| compound | system | theory | remark | ³³S quadrupolar coupling constant CQ [MHz] | net unpaired spin inside the atomic Voronoi polyhedron [electrons] |
|---|---|---|---|---|---|
| α-quartz SiO2 | S-B pair (S_O–B_Si), charge 0, spin 1/2, about C1 symmetry, nucleus: S with 1 Si at 2.09 Å, part of the defect and with the most spin | PBEsol on HSE06 geometries | - | -39.7 | 0.814 |
| β-Ga2O3 | O-site S, charge +3, spin 1/2, on the O site with 3 Ga at a mean 1.91 Å, about C1 symmetry, nucleus: S with 1 O at 1.58 Å and 2 Ga at 2.36 to 2.51 Å, part of the defect and with the most spin | DD-PBE0 on HSE06 geometries | this charge is never the stable one | 43.6 | 0.597 |